DFT-PBEsol run on Fe3Ni2Pt (C2/m), (100) slab, 15.3 Å film finished: specific surface energy = 2.59 J m-2
DFT (LDA) run on AlBN2 (P3m1), (11-20) slab, 7.1 Å film (remark: doubtful: it includes the strain energy of another functional's geometry) finished: specific surface energy = 1.42 J m-2
DFT-PBEsol run on AsGa2N (R3m), (11-20) slab, 5.4 Å film finished: specific surface energy = 0.52 J m-2
DFT-PBEsol run on CdSnO3 (cadmium metastannate) (Pnma), (001) slab, 5.5 Å film finished: specific surface energy = 1.18 J m-2